DFT results

[Boltzmann equation in r²SCAN+U] tetragonal V3Ni2Pb2AgO12 in No. 142, temperature: 300: average frequency-normalised phonon broadening at 300 K at the r2SCAN+U level = 4.6 %, fraction of the lattice thermal conductivity from wave-like tunneling at 300 K in r2SCAN with a Hubbard U correction = 52 %
[DFT (r2SCAN)] cubic SrB3C3 in No. 223: cell volume per atom = 8.3 A^3/atom
[r²SCAN, with independent particles] tetragonal Ru2ErSi2 in No. 139: extinction coefficient k of the film at 365 nm = 1.85, 365 nm refractive index (RI) of the film = 2.47
[DFT (r2SCAN)] rhombohedral ThCaP2 in No. 166: cell volume per atom = 25.7 A^3/atom
[Boltzmann equation in r²SCAN] orthorhombic PtPdS2 in No. 47, temperature: 300: orientation-averaged phonon thermal conductivity at 300 K from r²SCAN Boltzmann transport calculations = 51.01 W/m·K, lattice contribution to the thermal conductivity along the least conducting axis at 300 K, calculated by solving the BTE with the r²SCAN functional = 41.53 W/m·K, highest-to-lowest directional ratio of lattice thermal conductivity κ_l at 300 K obtained by solving the BTE with r2SCAN force constants = 1.63, mean fractional phonon linewidth ⟨Γ/ω⟩ at T = 300 K from r²SCAN = 0.3 %, relative coherence contribution to the lattice thermal conductivity at 300 K (BTE, r2SCAN) = 0.10 %
[Meep, on r²SCAN] cubic SnAu2Y in No. 225: image contrast of the mask's dense lines = 94.4 %, mask ΔBF between two pitches = 9.0 nm
[r²SCAN+rVV10] tetragonal Ga2Te5 in No. 126: net magnetization = 0.00 μ_B/atom
[hybrid DFT (HSE06)] Ba2RuC18H18Cl6 in P-1: calculated minimum vertical gap between the valence and conduction bands = 3.31 eV, calculated band gap including spin-orbit coupling = 3.21 eV
[DFT (r2SCAN)] ZnGeN2 in I-42d: mass per unit volume = 6.06 g/cm³, energy relative to competing phases = 6 meV per atom, E_coh = 4.04 eV/atom
[strained cells' stresses (r²SCAN)] wulfenite (MoPbO4) in No. 88, temperature: 900, bands: hse06, carriers: electrons, doping: 19: longitudinal (P-wave) modulus fed into AMSET = 110 GPa
[DFT (r2SCAN)] orthorhombic RuMoB4 in No. 59: mass per unit volume = 7.28 g/cm³, energy relative to competing phases = 18 meV per atom, E_coh = 6.48 eV/atom, DOS at the Fermi level = 0.19 per eV per atom
[hybrid DFT (HSE06)] orthorhombic IrAuAg2S4 in No. 55: net magnetization = 0.00 μ_B/atom
[DFT (r2SCAN)] orthorhombic ZnSc2B6 in No. 51: shear modulus μ = 155 GPa, Young's modulus (Y) = 365 GPa
[DFT (r2SCAN)] orthorhombic BaC2 in No. 64: cell volume per atom = 23.1 A^3/atom
[a fit to the RPA's screening (on r²SCAN's bands)] tetragonal Ti2GeO6 in No. 141: inverse screening length = 1.39 Å⁻¹
[DFT (r2SCAN)] orthorhombic Hf2YbSrO6 in No. 31: bulk modulus = 171 GPa
[DFT (r2SCAN)] tetragonal YLiH4 in No. 88, (101) surface plane: valence band maximum below the vacuum level = 6.00 eV
[r²SCAN+rVV10] monoclinic MoWSe2S2 in No. 6, temperature: 300: lattice thermal conductivity along the c axis at 300 K (BTE, r2SCAN) = 6.84 W/m·K
[DFT (r2SCAN)] monoclinic GaTi2Ge3 in No. 5, spin-orbit: if heavy: electrical resistivity due to phonon scattering at 300 K in the direction of highest conductivity (r²SCAN plus any spin-orbit coupling correction) = 17.05 μΩ cm, maximum-to-minimum directional resistivity ratio from r2SCAN with any spin-orbit coupling correction = 1.29, phonon-limited resistivity at 77 K from the Ziman formula (r2SCAN, including any spin-orbit correction) = 2.71 μΩ cm, phonon-limited TCR at 300 K (r2SCAN, including any SOC correction) = 0.372 % per K, τ_Drude (300 K, r2SCAN, SOC-corrected where applicable) = 9.5 fs, unscreened free-carrier plasma energy (r2SCAN meta-GGA, any SOC correction included) = 5.10 eV
[DFT (r2SCAN)] orthorhombic Mg9Y in No. 65: mass per unit volume = 2.16 g/cm³, energy relative to competing phases = 14 meV per atom, E_coh = 1.98 eV/atom, DOS at the Fermi level = 0.48 per eV per atom
[DFT (r2SCAN)] tetragonal ZrSi in No. 141, (001) surface plane: vacuum work function = 3.16 eV
[DFT (r2SCAN)] orthorhombic LaSiSb in No. 63: mass per unit volume = 5.95 g/cm³, energy relative to competing phases = 194 meV per atom, E_coh = 4.54 eV/atom, DOS at the Fermi level = 0.31 per eV per atom
[r²SCAN+rVV10] Bi2Ti4O11 in C2/c: bulk modulus = 129 GPa
[anisotropic Eliashberg theory in r²SCAN] tetragonal Tc2Mo3Si3 in No. 87, spin-orbit: if heavy: anisotropic Migdal–Eliashberg critical temperature T_c (r²SCAN, SOC-corrected where applicable) = 16.1 K
[DFT (r2SCAN)] Ca5SnBr4 in I4/m: shear modulus μ = 11 GPa, Young's modulus (Y) = 29 GPa
[hybrid DFT (HSE06)] monoclinic AgSbS2 in No. 8: ion-clamped dielectric constant = 9.28, frequency of the lowest Γ-point optical mode = 42 1/cm, highest zone-centre phonon wavenumber with the longitudinal-optical (LO) correction = 340 1/cm
[r²SCAN+D4] orthorhombic Ge2SeS in No. 26: bulk modulus = 27 GPa
[DFT-PBEsol] tetragonal W3Ta in No. 123: shear modulus μ = 133 GPa, Young's modulus (Y) = 346 GPa
[DFT (r2SCAN)] monoclinic Ti5N2 in No. 15, (21-1) surface plane: vacuum work function = 3.21 eV
[DFT (r2SCAN)] Rb3Ag in P21/m, (101) surface: vacuum work function = 1.94 eV
[HSE06, on the structure from r²SCAN+U] NaBiFeTaO6 in R3: ion-clamped dielectric constant = 5.27
[time-dependent r²SCAN] MoRu3B4 in P-6m2: position of the main maximum of −Im(1/ε) in TD-DFT = 27.2 eV